Simulation summary

aqueous Si-O bond cleavage by the HF + H3O⁺ pair in the silylated oxide or low-k film cluster model SiH(CH3)2-OSiH3, 3 further explicit waters, etchant at 1 mol/L, its parts already together, direct path with no adduct by LC-ωPBE-D3(BJ)/SMD//B3LYP-D4 (remark: this method missed its lab check) -> Gibbs energy barrier at 25 °C (largest rise from the reactants or any minimum reached first) 71.5 kJ/mol, log10 of the Eyring rate per bond in s⁻¹ (25 °C, 1 mol/L of preassociated etchant) 0.3
reaction in which Br2 in water oxidizes the gallium–arsenic bond of the GaAs model cluster Ga(OH)2(H2O)-AsH2, 3 further explicit waters, etchant at 1 mol/L, an alternative to the lowest path found, multistep oxidation by PBE0-D3(BJ)/SMD//B3LYP-D4 (remark: this method missed its lab check; rough, as a constrained structure stands in for a saddle; the metal has fewer neighbors than in many solids, so may react far more easily than its film; the metal may hold too few waters; ωB97M-V's barriers on metals are below measured ones) -> Gibbs energy barrier at 25 °C (largest rise from the reactants or any minimum reached first) 20.6 kJ/mol
rupture of the Si–N linkage upon HF2⁻ attack on SiF3–N(SiH3)2 (a molecular model of silicon nitride) in aqueous media, 1 further explicit water, etchant at 1 mol/L, associative path by ωB97M-V/C-PCM//B3LYP-D4 (remark: this method missed its lab check; with so few waters the barrier may be far off; ωB97M-V's Si-N barriers are far below those from measured etch rates) -> Gibbs energy barrier at 25 °C (largest rise from the reactants or any minimum reached first) 47.8 kJ/mol, log10 of the Eyring rate per bond in s⁻¹ (25 °C, 1 mol/L of etchant) 4.4
aqueous-phase HCl attack that cleaves the In–O bond of the In-silicate model cluster In(OH)2(H2O)-OSi(OH)3, 3 further explicit waters, etchant at 1 mol/L, its parts already together, an alternative to the lowest path found, a path on which the metal first binds the new group by PBE0-D3(BJ)/SMD//B3LYP-D4 (remark: this method missed its lab check; the metal has fewer neighbors than in many solids, so may react far more easily than its film; the metal may hold too few waters; ωB97M-V's barriers on metals are below measured ones; forms with a further bridge, which can be much lower, were left out) -> Gibbs energy barrier at 25 °C (largest rise from the reactants or any minimum reached first) 26.2 kJ/mol
HO2⁻ oxidation of the Si-Si bond in Si(OH)3-Si(GeH3)3, a cluster model of SiGe, in water, 3 further explicit waters, etchant at 1 mol/L, multistep oxidation by PBE0-D3(BJ)/SMD//B3LYP-D4 (remark: this method missed its lab check) -> Gibbs energy barrier at 25 °C (largest rise from the reactants or any minimum reached first) 47.8 kJ/mol, log10 of the Eyring rate per bond in s⁻¹ (25 °C, 1 mol/L of etchant) 4.4
aqueous oxidation of the Si-H bond of SiH2(GeH3)-H (a SiGe cluster model) by H2O2 with NH3, 3 further explicit waters, etchant at 1 mol/L, its parts already together, multistep oxidation by ωB97M-V/C-PCM//B3LYP-D4 (remark: this method missed its lab check) -> Gibbs energy barrier at 25 °C (largest rise from the reactants or any minimum reached first) 114.7 kJ/mol, log10 of the Eyring rate per bond in s⁻¹ (25 °C, 1 mol/L of preassociated etchant) -7.3
the aqueous cleavage of the Si-O bond of SiH(SiH3)2-OH (a cluster model of silicon) by acid hydrolysis with H3O⁺, 3 further explicit waters, etchant at 1 mol/L, associative path by PBE0-D3(BJ)/SMD//B3LYP-D4 (remark: this method missed its lab check; probably too high, as the hydronium must stay beside the bond) -> Gibbs energy barrier at 25 °C (largest rise from the reactants or any minimum reached first) 56.0 kJ/mol, log10 of the Eyring rate per bond in s⁻¹ (25 °C, 1 mol/L of etchant) 3.0
reaction of H3O⁺(aq) with the GeO model cluster Ge(OH)-OGeOH that hydrolyzes the Ge–O bond, 3 further explicit waters, etchant at 1 mol/L, an alternative to the lowest path found, associative path by LC-ωPBE-D3(BJ)/SMD//B3LYP-D4 (remark: this method missed its lab check) -> Gibbs energy barrier at 25 °C (largest rise from the reactants or any minimum reached first) 32.4 kJ/mol
Si–Ge oxidation reaction between HO2⁻ and the Si(GeH3)(OH)2–GeH3 molecular cluster model of SiGe in aqueous solution, no further explicit waters, etchant at 1 mol/L, multistep oxidation by ωB97M-V/SMD//B3LYP-D4 (remark: this method missed its lab check; with so few waters the barrier may be far off; ωB97M-V's barriers for Ge and SiGe are far above those from measured etch rates) -> Gibbs energy barrier at 25 °C (largest rise from the reactants or any minimum reached first) 30.7 kJ/mol, log10 of the Eyring rate per bond in s⁻¹ (25 °C, 1 mol/L of etchant) 7.4
wet-etch reaction in which liquid water breaks the Si-Si bond of silicon modeled as a SiH(SiH3)2-SiH3 cluster, 4 further explicit waters, in pure water, an alternative to the lowest path found, associative path by ωB97M-V/C-PCM//B3LYP-D4 (remark: this method missed its lab check) -> Gibbs energy barrier at 25 °C (largest rise from the reactants or any minimum reached first) 162.9 kJ/mol
HF-assisted oxidation by H2O2 in water of the Si-Ge bond in a Si(OH)3-GeH3 cluster representing SiGe, 3 further explicit waters, etchant at 1 mol/L, its parts already together, multistep oxidation by ωB97M-V/SMD//B3LYP-D4 (remark: this method missed its lab check; ωB97M-V's barriers for Ge and SiGe are far above those from measured etch rates) -> Gibbs energy barrier at 25 °C (largest rise from the reactants or any minimum reached first) 101.5 kJ/mol, log10 of the Eyring rate per bond in s⁻¹ (25 °C, 1 mol/L of preassociated etchant) -5.0
combined attack of HF(aq) and H3O⁺(aq) that cleaves the Si–N bond in silicon nitride modeled as the cluster Si(OH)3-NHSi(NH2)3, 3 further explicit waters, etchant at 1 mol/L, its parts already together, associative path by ωB97M-V/SMD//B3LYP-D4 (remark: this method missed its lab check; ωB97M-V's Si-N barriers are far below those from measured etch rates) -> Gibbs energy barrier at 25 °C (largest rise from the reactants or any minimum reached first) 34.8 kJ/mol, log10 of the Eyring rate per bond in s⁻¹ (25 °C, 1 mol/L of preassociated etchant) 6.7
the aqueous oxidation of the Ge-Si bond of Ge(OH)F2-SiH3 (a cluster model of SiGe) by peracetic acid, 3 further explicit waters, etchant at 1 mol/L, an alternative to the lowest path found, multistep oxidation by ωB97M-V/C-PCM//B3LYP-D4 (remark: this method missed its lab check; rough, as a constrained structure stands in for a saddle; ωB97M-V's barriers for Ge and SiGe are far above those from measured etch rates) -> Gibbs energy barrier at 25 °C (largest rise from the reactants or any minimum reached first) 64.2 kJ/mol
aqueous cleavage of the Si-O bond of SiF3-OAl(OH)3⁻ (a cluster model of a silicate of Al) by F⁻, 3 further explicit waters, etchant at 1 mol/L, associative path by PBE0-D3(BJ)/SMD//B3LYP-D4 (remark: this method missed its lab check; continuum solvation is poor at so high a charge; the metal has fewer neighbors than in many solids, so may react far more easily than its film; the metal may hold too few waters; forms with a further bridge, which can be much lower, were left out) -> Gibbs energy barrier at 25 °C (largest rise from the reactants or any minimum reached first) 51.1 kJ/mol, log10 of the Eyring rate per bond in s⁻¹ (25 °C, 1 mol/L of etchant) 3.8
F⁻ attack on an Y(OH)F(H2O)-OY(OH)2(H2O) cluster representing Y2O3 with Y–O bond rupture in aqueous medium, 3 further explicit waters, etchant at 1 mol/L, a path on which the metal first binds the new group by ωB97M-V/SMD//B3LYP-D4 (remark: this method missed its lab check; rough, as its top isn't a saddle; the metal has fewer neighbors than in many solids, so may react far more easily than its film; the metal may hold too few waters; ωB97M-V's barriers on metals are below measured ones; forms with a further bridge, which can be much lower, were left out) -> Gibbs energy barrier at 25 °C (largest rise from the reactants or any minimum reached first) 34.1 kJ/mol, log10 of the Eyring rate per bond in s⁻¹ (25 °C, 1 mol/L of etchant) 6.8
oxidation by aqueous HO2⁻ of the Si–H bond in silicon modeled as a Si(SiH3)3–H cluster, 4 further explicit waters, etchant at 1 mol/L, multistep oxidation by ωB97M-V/C-PCM//B3LYP-D4 (remark: this method missed its lab check; probably too high, as this functional overestimates saddles with a long O-O bond) -> Gibbs energy barrier at 25 °C (largest rise from the reactants or any minimum reached first) 92.0 kJ/mol, log10 of the Eyring rate per bond in s⁻¹ (25 °C, 1 mol/L of etchant) -3.3
breaking of the Si–N bond in the SiCN model compound Si(CH3)(NH2)2-NHSiH3 by HF combined with H3PO4 under aqueous conditions, 3 further explicit waters, etchant at 1 mol/L, its parts already together, associative path by LC-ωPBE-D3(BJ)/SMD//B3LYP-D4 (remark: this method missed its lab check; probably overstates the barrier, as another protonated group would leave first; another of the molecules may react from a side branch more easily; ωB97M-V's Si-N barriers are far below those from measured etch rates) -> Gibbs energy barrier at 25 °C (largest rise from the reactants or any minimum reached first) 40.6 kJ/mol, log10 of the Eyring rate per bond in s⁻¹ (25 °C, 1 mol/L of preassociated etchant) 5.7
breaking of the Ge-Si bond in a cluster model of SiGe, Ge(SiH3)(OH)2-SiH3, on reaction with HF in the aqueous phase, no further explicit waters, etchant at 1 mol/L, direct path with no adduct by r2SCAN-D4/SMD//B3LYP-D4 (remark: this method missed its lab check; ωB97M-V's barriers for Ge and SiGe are far above those from measured etch rates) -> Gibbs energy barrier at 25 °C (largest rise from the reactants or any minimum reached first) 159.3 kJ/mol, log10 of the Eyring rate per bond in s⁻¹ (25 °C, 1 mol/L of etchant) -15.1
attack of H2O2 on the oxidized titanium nitride surface model TiF3-NH2 in water that cleaves Ti–N and leaves O–O intact, 3 further explicit waters, etchant at 1 mol/L, a path on which the metal first binds the new group by PBE0-D3(BJ)/SMD//B3LYP-D4 (remark: this method missed its lab check; the metal has fewer neighbors than in many solids, so may react far more easily than its film; the metal may hold too few waters; ωB97M-V's barriers on metals are below measured ones) -> Gibbs energy barrier at 25 °C (largest rise from the reactants or any minimum reached first) 40.3 kJ/mol, log10 of the Eyring rate per bond in s⁻¹ (25 °C, 1 mol/L of etchant) 5.7
the aqueous cleavage of the Si-C bond of Si(OH)3-CH3 (a cluster model of a low-k organosilicate) by F⁻, 4 further explicit waters, etchant at 1 mol/L, associative path by PBE0-D3(BJ)/SMD//B3LYP-D4 (remark: this method missed its lab check) -> Gibbs energy barrier at 25 °C (largest rise from the reactants or any minimum reached first) 156.1 kJ/mol, log10 of the Eyring rate per bond in s⁻¹ (25 °C, 1 mol/L of etchant) -14.6
cleavage of the Si–O bond by aqueous HF2⁻ in the Si(OSiH3)(OH)2-OSiH3 cluster model of SiO2, 2 further explicit waters, etchant at 1 mol/L, associative path by ωB97M-V/SMD//B3LYP-D4 (remark: this method missed its lab check) -> Gibbs energy barrier at 25 °C (largest rise from the reactants or any minimum reached first) 43.3 kJ/mol, log10 of the Eyring rate per bond in s⁻¹ (25 °C, 1 mol/L of etchant) 5.2, log10 of the second-order Eyring rate constant per bond in L mol⁻¹ s⁻¹ (25 °C, dilute limit) 5.2
breaking of the Si-O bond in a cluster model of SiO2, Si(OH)2F-OSi(OH)3, on reaction with H3PO4 in the aqueous phase, 6 further explicit waters, etchant at 1 mol/L, an alternative to the lowest path found, associative path by r2SCAN-D4/SMD//B3LYP-D4 (remark: this method missed its lab check) -> Gibbs energy barrier at 25 °C (largest rise from the reactants or any minimum reached first) 52.8 kJ/mol
hydrolysis of the Si–F bond in Si(SiH3)3–F (a cluster model of halogen-etched silicon) in aqueous solution, 4 further explicit waters, in pure water, associative path by ωB97M-V/SMD//B3LYP-D4 (remark: this method missed its lab check) -> Gibbs energy barrier at 25 °C (largest rise from the reactants or any minimum reached first) 73.9 kJ/mol, log10 of the Eyring rate per bond in s⁻¹ (25 °C, in pure water) -0.2
Ti-N bond-breaking reaction in wet etching of an oxidized titanium nitride surface (modeled as the cluster Ti(OH)3-NHTi(OH)3) by aqueous H2PO4⁻, 3 further explicit waters, etchant at 1 mol/L, a path on which the metal first binds the new group by r2SCAN-D4/SMD//B3LYP-D4 (remark: this method missed its lab check; a lower path may exist; another path, with a much lower barrier, may be taken instead; the metal has fewer neighbors than in many solids, so may react far more easily than its film; the metal may hold too few waters; ωB97M-V's barriers on metals are below measured ones; forms with a further bridge, which can be much lower, were left out) -> Gibbs energy barrier at 25 °C (largest rise from the reactants or any minimum reached first) 30.2 kJ/mol, log10 of the Eyring rate per bond in s⁻¹ (25 °C, 1 mol/L of etchant) 7.5
breaking of the Sc-N bond in a cluster model of ScN, ScCl2(H2O)-NHSc(OH)2(H2O), on reaction with HCl in the aqueous phase, 3 further explicit waters, etchant at 1 mol/L, its parts already together, a path on which the metal first binds the new group by ωB97M-V/SMD//B3LYP-D4 (remark: this method missed its lab check; the metal has fewer neighbors than in many solids, so may react far more easily than its film; the metal may hold too few waters; ωB97M-V's barriers on metals are below measured ones; forms with a further bridge, which can be much lower, were left out) -> Gibbs energy barrier at 25 °C (largest rise from the reactants or any minimum reached first) 71.4 kJ/mol, log10 of the Eyring rate per bond in s⁻¹ (25 °C, 1 mol/L of preassociated etchant) 0.3
breaking of the Si-O bond in a cluster model of SiO2, Si(OH)2F-OSi(OH)3, on reaction with HF in the aqueous phase, 4 further explicit waters, etchant at 1 mol/L, associative path by ωB97M-V/SMD//B3LYP-D4 (remark: this method missed its lab check) -> Gibbs energy barrier at 25 °C (largest rise from the reactants or any minimum reached first) 38.4 kJ/mol, log10 of the Eyring rate per bond in s⁻¹ (25 °C, 1 mol/L of etchant) 6.1, log10 of the second-order Eyring rate constant per bond in L mol⁻¹ s⁻¹ (25 °C, dilute limit) 6.1
splitting of Si(OH)3–CH3 (a cluster mimicking low-k organosilica) at the Si–C bond by OH⁻ under aqueous conditions, 1 further explicit water, etchant at 1 mol/L, associative path by LC-ωPBE-D3(BJ)/SMD//B3LYP-D4 (remark: this method missed its lab check; B3LYP-D4 and ωB97M-V disagree, so the saddle may be misplaced; with so few waters the barrier may be far off) -> Gibbs energy barrier at 25 °C (largest rise from the reactants or any minimum reached first) 120.5 kJ/mol, log10 of the Eyring rate per bond in s⁻¹ (25 °C, 1 mol/L of etchant) -8.3
cleavage of the Si–O bond by aqueous OH⁻ in the SiF3-OSi(OH)3 cluster model of SiO2, 1 further explicit water, etchant at 1 mol/L, associative path by r2SCAN-D4/SMD//B3LYP-D4 (remark: this method missed its lab check; with so few waters the barrier may be far off) -> Gibbs energy barrier at 25 °C (largest rise from the reactants or any minimum reached first) 81.8 kJ/mol, log10 of the Eyring rate per bond in s⁻¹ (25 °C, 1 mol/L of etchant) -1.5
the aqueous cleavage of the Si-N bond of Si(OH)3-NHSi(OH)3 (a cluster model of silicon nitride) by HO2⁻ (keeping its O-O bond), 3 further explicit waters, etchant at 1 mol/L, associative path by ωB97M-V/SMD//B3LYP-D4 (remark: this method missed its lab check; ωB97M-V's Si-N barriers are far below those from measured etch rates) -> Gibbs energy barrier at 25 °C (largest rise from the reactants or any minimum reached first) 49.3 kJ/mol, log10 of the Eyring rate per bond in s⁻¹ (25 °C, 1 mol/L of etchant) 4.2, log10 of the second-order Eyring rate constant per bond in L mol⁻¹ s⁻¹ (25 °C, dilute limit) 7.2
Si–Si bond oxidation by ClO⁻ in water at a Si(OH)F-Si edge site of the H-capped Si10 cage cluster modeling Si(100), 3 further explicit waters, etchant at 1 mol/L, an alternative to the lowest path found, one-step oxidation by r2SCAN-D4/SMD//B3LYP-D4 (remark: this method missed its lab check; only the oxidant's O transfer was searched, and its Cl transfer may be much faster) -> Gibbs energy barrier at 25 °C (largest rise from the reactants or any minimum reached first) 29.5 kJ/mol
the aqueous cleavage of the Si-N bond of Si(OH)3-N(CH3)SiH3 (a cluster model of SiCN) by H3PO4, 3 further explicit waters, etchant at 1 mol/L, associative path by PBE0-D3(BJ)/SMD//B3LYP-D4 (remark: this method missed its lab check; ωB97M-V's Si-N barriers are far below those from measured etch rates) -> Gibbs energy barrier at 25 °C (largest rise from the reactants or any minimum reached first) 31.3 kJ/mol, log10 of the Eyring rate per bond in s⁻¹ (25 °C, 1 mol/L of etchant) 7.3
oxidation by aqueous HO2⁻ of the Si–H bond in silicon modeled as a SiH(SiH3)(OH)–H cluster, 3 further explicit waters, etchant at 1 mol/L, multistep oxidation by DLPNO-CCSD(T)/CBS//B3LYP-D4 plus ωB97M-V/SMD solvation (remark: this method missed its lab check) -> Gibbs energy barrier at 25 °C (largest rise from the reactants or any minimum reached first) 48.7 kJ/mol, log10 of the Eyring rate per bond in s⁻¹ (25 °C, 1 mol/L of etchant) 4.3